SrAg2InGa (Imm2, no. 44), neutral silver antisite on the indium site (Ag_{In}), 25-atom cell, from the pure elements | PBEsol | formation energy E_f 0.51 eV
Sr2Au3CuGa4 (C222, no. 21), neutral gold vacancy (V_{Au}) (4-fold site), 30-atom cell, from the pure elements | vdW-DF2 (remark: doubtful: it includes the strain energy of another functional's geometry) | formation energy E_f -0.18 eV
Zr4IrGa (P4/mcc, no. 124), neutral zirconium antisite on the iridium site (Zr_{Ir}), 24-atom cell, from the pure elements | PET-MAD-S 1.6 (machine-learned potential) | formation energy E_f 3.08 eV
Mn6FeGaN2 (Fm-3m, no. 225), neutral gallium vacancy (V_{Ga}), 40-atom cell, from the pure elements | PBEsol (remark: doubtful) | formation energy E_f 3.25 eV
Mg3Cd2ZnTe6 (P-4m2, no. 115), neutral zinc antisite on the magnesium site (Zn_{Mg}) (site 2 of 2), 48-atom cell, from the pure elements | r2SCAN+rVV10 | formation energy E_f 1.05 eV
CuInCl4 (I-4), neutral In-on-Cu antisite, 30-atom cell, from the pure elements | WC | formation energy E_f -0.20 eV
Ni3Cu2Al (P-3, no. 147), neutral nickel antisite on the aluminum site (Ni_{Al}), 36-atom cell, from the pure elements | PET-OMat-S (machine-learned potential) | formation energy E_f 1.73 eV
V3Pd2 (I4/mmm, no. 139), neutral vanadium vacancy (Vac_{V}) (13-fold site), 25-atom cell, V-rich | TM (remark: doubtful: it includes the strain energy of another functional's geometry) | formation energy E_f 2.63 eV
UV2 (Fd-3m, no. 227), neutral vanadium vacancy (Vac_{V}), 24-atom cell, V-rich | TM (remark: doubtful: the cell isn't fully relaxed) | formation energy E_f -0.47 eV
K3BP2 (C2/c, no. 15), neutral phosphorus vacancy (V_{P}), 24-atom cell, from the pure elements | PBEsol | formation energy E_f 3.42 eV
Zn8S3Se2Te3 (Pm, no. 6), neutral tellurium vacancy (V_{Te}) (site 2 of 3), 32-atom cell, from the pure elements | LDA (remark: doubtful: it includes the strain energy of another functional's geometry) | formation energy E_f 3.47 eV
GaAl7N8 (Fmm2), neutral Ga-on-Al antisite (site 3 of 4), 64-atom cell, from the pure elements | PBEsol+D3(BJ) (remark: doubtful: it includes the strain energy of another functional's geometry) | formation energy E_f 2.21 eV
Y6Al2N (Fm-3m), neutral H interstitial, 36-atom cell, from the pure elements | HSE06 (remark: doubtful: it includes the strain energy of another functional's geometry) | formation energy E_f -0.75 eV
Sc4Pt2PdAg (R-3m, no. 166), neutral silver vacancy (V_{Ag}), 32-atom cell, from the pure elements | PET-MAD-S 1.6 (machine-learned potential) | formation energy E_f 0.35 eV
LiHg2AlSe4 (I-4, no. 82), neutral native aluminum interstitial (Al_{i}), 40-atom cell, from the pure elements | LDA (remark: doubtful: it includes the strain energy of another functional's geometry) | formation energy E_f 1.18 eV
Sc2InN3 (P4/mmm), neutral Sc vacancy (site 2 of 3), 48-atom cell, from the pure elements | r2SCAN+D3(BJ)-ATM | formation energy E_f 10.13 eV
PtCuTe4 (P2/m, no. 10), neutral tellurium vacancy (V_{Te}) (next to 1 Cu and 2 Pt), 48-atom cell, from the pure elements | PET-MAD-S 1.6 (machine-learned potential) | formation energy E_f 1.13 eV
CaIrGa3 (I4mm, no. 107), neutral gallium vacancy (V_{Ga}) (8-fold site), 25-atom cell, from the pure elements | PBEsol (remark: doubtful) | formation energy E_f 1.65 eV
Al4P2AsSb (I-4, no. 82), neutral arsenic antisite on the antimony site (As_{Sb}), 40-atom cell, from the pure elements | AM05 (remark: doubtful: it includes the strain energy of another functional's geometry) | formation energy E_f -0.74 eV
LaGeI (P-3m1), neutral O interstitial, 24-atom cell, from the pure elements | MACE-MPA-0 (machine-learned potential) (remark: doubtful: it includes the strain energy of another functional's geometry) | formation energy E_f -4.03 eV
Y3In3ZrTe8 (R-3m), neutral Te-on-Y antisite, 30-atom cell, from the pure elements | r2SCAN | formation energy E_f 4.92 eV
YAlSi2 (P-3m1, no. 164), neutral yttrium vacancy (V_{Y}), 32-atom cell, from the pure elements | HSE06 (remark: doubtful: it includes the strain energy of another functional's geometry) | formation energy E_f 3.28 eV
ZnAl2Se4 (P-42m, no. 111), neutral native selenium interstitial (Se_{i}), 56-atom cell, from the pure elements | r2SCAN | formation energy E_f 2.41 eV
HfTi2Te6, neutral hafnium vacancy (V_{Hf}) in a sheet, 36-atom cell, from the pure elements | PBEsol | formation energy E_f 4.27 eV